Calculated properties

## tetragonal P42/nmc phase of ZrO2 in which cerium replaces 12.5% of the cations and fills consecutive cation planes normal to the polar phase's a axis one at a time, Zr28Ce4O64 cell at its equilibrium lattice parameters
r²SCAN+rVV10 results
mean qB(Ce): 2.40 e
mean qB(Zr): 2.70 e
mean qB(O): -1.33 e

## m-phase ZrO2 (P21/c) with a cerium content of 6.25% of all cations, on a (001) polar-phase template at +1% epitaxial strain, in its own energetically favored orientation, one Zr30Ce2O64 quasirandom configuration
r²SCAN+rVV10 results
mean qB(Ce): 2.41 e
mean qB(Zr): 2.68 e
mean qB(O): -1.33 e

## polar o-HfO2 with 6.25% of the cations replaced by Ce, on a (111) polar-phase template at 0% epitaxial strain, in its own energetically favored orientation, one Hf30Ce2O64 quasirandom configuration
r²SCAN+rVV10 results
mean qB(Ce): 2.41 e
mean qB(Hf): 2.73 e
mean qB(O): -1.36 e

## polar o-Hf0.5Zr0.5O2 with 6.25% of the cations replaced by Ce, on a (001) polar-phase template at 0% epitaxial strain, in its own energetically favored orientation, one Hf15Zr15Ce2O64 quasirandom configuration
r²SCAN+rVV10 results
mean qB(Ce): 2.41 e
mean qB(Hf): 2.73 e
mean qB(Zr): 2.69 e
mean qB(O): -1.35 e